Computed values

| Formula | Space group | System | Theory | Result |
|---|---|---|---|---|
| monoclinic osmium digermanide | C2/m, No. 12 | - | r²SCAN | bulk modulus 181 GPa |
| orthorhombic Sc$_6$IrAg$_5$ | Cmmm, No. 65 | (111) surface | r²SCAN | surface energy 1.27 J/m² |
| CdSbP | C2 | (001) surface | r2SCAN+rVV10 | semilocal electron affinity 3.76 eV; semilocal ionisation energy 4.19 eV |
| cubic elemental silicon | Ia$\bar{3}$, No. 206 | - | r²SCAN | formation energy 0.19 eV per atom |
| triclinic ordered Ag$_2$CdSiTe$_{1.75}$Se$_2$S$_{0.25}$ | P1, No. 1 | - | r²SCAN | electronic permittivity by r2SCAN 8.07 |
| tetragonal YZrRu$_2$ | P4/mmm, No. 123 | dilute Cr solute | r²SCAN | heat of solution of Cr 0.75 eV; heat of solution of Cr at saturation 0.75 eV; change of volume by one atom of Cr 4.8 Å³ |
| rhombohedral HgGa$_2$S$_2$ | R$\bar{3}$m, No. 166 | (0001) surface | r2SCAN+rVV10 | semilocal electron affinity 4.08 eV; semilocal ionisation energy 5.56 eV |
| orthorhombic Cu$_2$SiTeS$_2$ | Cmc2$_1$, No. 36 | (100) surface | r²SCAN | ionization potential 4.89 eV |